Within HSE06, the (11-20) surface of Mo4GaGeC2 [P-6m2] (4.6 Å film) is found to have an electronic density of states near the Fermi level (within about 0.2 eV) of 0.410 states/eV per atom.

The (001) facet of tetragonal Sc2As [P4/nmm, #129] (14.8 Å film) was studied in HISS+SOC, where its electronic density of states near the Fermi level (within about 0.2 eV) equals 0.739 states/eV per atom.